Calculated properties

* HfNbN2 [P-3m1], (11-20) surface, 6.0 Å film: PBE DOS within ~0.2 eV of EF 0.630 states/eV per atom